Simulation summary

| Crystal | Space group | Case | Method | Remark | Result |
|---|---|---|---|---|---|
| 9R-BaSiO3 | - | C-for-O substitution (C_{O}), site 9e at 0.5 0 0 | r2SCAN with HSE06 band edges | further charges may be stable | (1-/2-) charge transition level above the VBM 3.50 eV; (1-/2-) charge transition level below the CBM 1.81 eV |
| beta-Si3N4 | No. 176 | O-C pair (O_{i}–C_{Si}) | PBE0 | C_Si–O_i can rearrange into a lower defect; the host may rearrange around O_i(-2) | pair binding energy (positive = bound) for (C_{Si}-O_{i})^2- from C_{Si}^0 + O_{i}^2- 1.16 eV |
| CsCl-type ThBi | - | (100) surface plane, terminated by a half layer of Th over Bi | r2SCAN+rVV10 | - | shift of the outer Th atoms toward the vacuum, relative to the slab midplane -0.66 Å |
| MnZr2Se4 | No. 12 | (201) surface plane, terminated by Mn0.5Se0.5 (out of MnSe2) over a half layer of Zr, a half layer of Se, a half layer of Se, a half layer of Zr, Mn0.5Se1.5 (out of MnSe2) and Zr | DFT (r2SCAN) | - | site-projected magnetic moment of the outermost Mn atoms 4.15 Bohr magnetons |
| BaPt2S3 | No. 92 | (001) surface plane, terminated by BaS2 (out of BaS3) over 2 Pt | DFT (r2SCAN) | - | electron work function 3.46 eV |
| alpha-quartz SiO2 | - | vacancy-As pair (V_{Si}–As_{Si}) | hybrid DFT (HSE06) | As_Si–v_Si(+1) may not be converged | spin magnetic moment in the +1 charge state 2 Bohr magnetons |
| BN | No. 216 | Mg-C pair (Mg_{B}–C_{B}) | DFT (r2SCAN) | - | pair binding energy (positive = bound) for (C_{B}-Mg_{B})^1+ from C_{B}^1+ + Mg_{B}^0 0.30 eV; pair binding energy (positive = bound) for (C_{B}-Mg_{B})^0 from C_{B}^1+ + Mg_{B}^1- 0.78 eV; pair binding energy (positive = bound) for (C_{B}-Mg_{B})^2- from C_{B}^1- + Mg_{B}^1- 0.04 eV |
| WNCl3 | P-1 | - | r2SCAN+rVV10 | - | E_exf 10.1 meV/Å²; layer exfoliation energy (ΔE_exf) 37 meV per atom; monolayer IP 7.74 eV |
| MgCdTe2 | I-42d | Li on Cd's site, in the growth that favours it most | r2SCAN+rVV10 with HSE06 band edges | further charges may be stable | defect formation energy with EF halfway between the VBM and CBM 0.20 eV |
| cubic BaSnO3 | Pm-3m | - | r2SCAN with HSE06 band edges | - | p-type Fermi-level pinning energy relative to the valence band maximum 0.80 eV; n-type doping limit below the CBM -1.70 eV |
| HfZrO4 | No. 7 | Mg-Mg pair (Mg_{Hf}–Mg_{Hf}), an ordered alloy | DFT (r2SCAN) | the host may rearrange around Mg_Hf–Mg_Hf(-2); Mg_Hf–Mg_Hf(-4) can rearrange into a lower defect; Mg_Hf–Mg_Hf(-4) may not be converged | (2-/4-) charge transition level above the VBM 1.14 eV |
| HfZr2Se6 | No. 162 | - | r2SCAN+rVV10 | - | E_exf 18.9 meV/Å²; layer exfoliation energy (ΔE_exf) 78 meV per atom; monolayer IP 5.95 eV |